clean Cu(111), one impact of a neutral 25 eV O atom, incident along the normal, on a line that passes 0.71 Å from Cu at the top and 1.90 Å from Cu at the top, slab at 0 K, depths below the host's highest atom, negative above it by r²SCAN molecular dynamics (remark: the total energy wasn't well conserved; one trajectory, not a mean) -> instantaneous slab kinetic energy (t = 0.5 fs) 0.00 eV, instantaneous slab kinetic energy (t = 4.1 fs) 0.00 eV, instantaneous slab kinetic energy (t = 7.6 fs) 0.01 eV, instantaneous slab kinetic energy (t = 11.3 fs) 0.46 eV, instantaneous slab kinetic energy (t = 12.6 fs) 2.33 eV, instantaneous slab kinetic energy (t = 16.1 fs) 8.09 eV
(2×1)-reconstructed silicon (100) surface with one hydrogen atom bonded to each dimer atom, one impact of a neutral 50 eV Ar atom, incident along the normal, aimed at a point 0.1 Å from the middle of the widest gap between the top atoms, on a line that passes 1.91 Å from Si 1.2 Å below the top and 0.15 Å from Si 2.5 Å below the top, slab at 0 K, depths below the host's highest atom, negative above it by r²SCAN molecular dynamics (remark: one trajectory, not a mean) -> instantaneous slab kinetic energy (t = 0.8 fs) 0.00 eV, instantaneous slab kinetic energy (t = 5 fs) 0.00 eV, instantaneous slab kinetic energy (t = 9.2 fs) 0.00 eV, instantaneous slab kinetic energy (t = 13.4 fs) 0.01 eV, instantaneous slab kinetic energy (t = 17.6 fs) 0.03 eV, instantaneous slab kinetic energy (t = 22 fs) 0.26 eV
hydroxylated monoclinic HfO2(-111), with 2.3 terminal OH and 2.3 bridging OH per nm², after adding 3.1 HF per nm², one impact of a neutral 25 eV Ar atom, incident along the normal, aimed at a point 0.1 Å from the highest Hf atom, on a line that passes 0.69 Å from F 0.3 Å above the top and 0.10 Å from Hf 1.6 Å below the top, slab at 0 K, depths below the host's highest atom, negative above it by r²SCAN molecular dynamics (remark: the total energy wasn't well conserved; one trajectory, not a mean) -> instantaneous slab kinetic energy (t = 1.2 fs) 0.00 eV, instantaneous slab kinetic energy (t = 7.1 fs) 0.00 eV, instantaneous slab kinetic energy (t = 13 fs) 0.06 eV, instantaneous slab kinetic energy (t = 20.4 fs) 3.55 eV, instantaneous slab kinetic energy (t = 29.8 fs) 12.13 eV, instantaneous slab kinetic energy (t = 42 fs) 11.38 eV
single free-standing layer of hexagonal BN, one impact of a neutral 15 eV Ar atom, incident along the normal, on a line that passes 0.71 Å from B at the top and 0.73 Å from N at the top, slab at 0 K, depths below the host's highest atom, negative above it by r²SCAN molecular dynamics (remark: one trajectory, not a mean) -> instantaneous slab kinetic energy (t = 1.3 fs) 0.00 eV, instantaneous slab kinetic energy (t = 8.9 fs) 0.00 eV, instantaneous slab kinetic energy (t = 16.6 fs) 0.07 eV, instantaneous slab kinetic energy (t = 26.4 fs) 2.37 eV, instantaneous slab kinetic energy (t = 28.2 fs) 3.39 eV, instantaneous slab kinetic energy (t = 65.7 fs) 8.23 eV
structurally rearranged model of a-Si3N4 with F and NH species, one impact of a neutral 35 eV Ar atom, incident along the normal, on a line that passes 1.77 Å from H 0.7 Å above the top and 1.30 Å from N at the top, slab at 0 K, depths below the host's highest atom, negative above it by r²SCAN molecular dynamics (remark: one trajectory, not a mean; a learned potential made the glass) -> instantaneous slab kinetic energy (t = 1 fs) 0.00 eV, instantaneous slab kinetic energy (t = 6 fs) 0.00 eV, instantaneous slab kinetic energy (t = 11 fs) 0.04 eV, instantaneous slab kinetic energy (t = 16.3 fs) 0.73 eV, instantaneous slab kinetic energy (t = 22.1 fs) 3.79 eV, instantaneous slab kinetic energy (t = 29.1 fs) 9.79 eV
Mo(110)-(2×1)-O, 0.5 ML O in threefold hollow sites, one impact of a neutral 50 eV Ar atom, incident along the normal, aimed at a point 0.1 Å from the highest atom, which is O, on a line that passes 0.10 Å from O 1.1 Å above the top and 1.65 Å from Mo at the top, slab at 0 K, depths below the host's highest atom, negative above it by r²SCAN molecular dynamics (remark: one trajectory, not a mean) -> instantaneous slab kinetic energy (t = 36.9 fs) 37.67 eV, instantaneous slab kinetic energy (t = 70.3 fs) 25.73 eV, instantaneous slab kinetic energy (t = 93.5 fs) 19.91 eV, instantaneous slab kinetic energy (t = 115.3 fs) 14.52 eV, instantaneous slab kinetic energy (t = 138.9 fs) 10.64 eV, instantaneous slab kinetic energy (t = 180.9 fs) 17.10 eV
hydroxylated α-cristobalite SiO2(101) surface (4.9 ≡Si–OH per nm²) with HCl added at 2.5 per nm², one impact of a neutral 25 eV Ar atom, incident along the normal, aimed at a point 0.1 Å from the highest Si atom, on a line that passes 1.16 Å from H 0.5 Å above the top and 0.81 Å from O 0.1 Å below the top, slab at 0 K, depths below the host's highest atom, negative above it by r²SCAN molecular dynamics (remark: the total energy wasn't well conserved; one trajectory, not a mean) -> instantaneous slab kinetic energy (t = 1.2 fs) 0.00 eV, instantaneous slab kinetic energy (t = 7.1 fs) 0.00 eV, instantaneous slab kinetic energy (t = 13 fs) 0.00 eV, instantaneous slab kinetic energy (t = 19 fs) 0.07 eV, instantaneous slab kinetic energy (t = 26.3 fs) 2.68 eV, instantaneous slab kinetic energy (t = 27.6 fs) 3.99 eV